Calculated properties

Within r²SCAN, a selenium atom occupying a sulfur lattice site (Se_{S}) in pyrite-type NiS2 (1/16 substitution) is found to have a density of states within about 0.4 eV of the Fermi level of 0.699 states/eV per atom. Neutral silicon on the carbon site (Si_{C}) in CSi5 (P-6m2, #187) (supercell of 36 atoms) was studied in GGA-PBEsol, where its density of states within about 0.4 eV of the Fermi level equals 0.148 states/eV per atom. Within SCAN, Y substituting for Zr in a sheet of ZrSeTe (25% Y) (remark: doubtful) is found to have a density of states within about 0.4 eV of the Fermi level of 0.207 states/eV per atom. Within GGA-PBE, ordered In1.5Ga0.5Se2.5S0.5 (P1, #1) (remark: doubtful) is found to have a density of states within about 0.4 eV of the Fermi level of 0.044 states/eV per atom. Within GGA-PBE, a scandium atom occupying a zirconium lattice site (Sc_{Zr}) in Zr2CSn MAX phase (6.25% Sc-doped) is found to have a density of states within about 0.4 eV of the Fermi level of 0.387 states/eV per atom. A phosphorus atom occupying a germanium lattice site (P_{Ge}) (site 1 of 5) in ordered Sn0.5Ge0.5 (Cm, #8) (1/15 substitution) was studied in GGA-PBEsol, where its density of states within about 0.4 eV of the Fermi level equals 0.218 states/eV per atom. Within LDA, a tungsten atom occupying a titanium lattice site (W_{Ti}) in delta-TiH2 (1/16 substitution) is found to have a density of states within about 0.4 eV of the Fermi level of 0.457 states/eV per atom. Within GGA-PBEsol, a neutral tantalum monovacancy (V_{Ta}) (site 1 of 2) in tantalum tungsten nitride (Ta3WN4) (P-6m2, #187) (supercell of 32 atoms) is found to have a density of states within about 0.4 eV of the Fermi level of 0.231 states/eV per atom.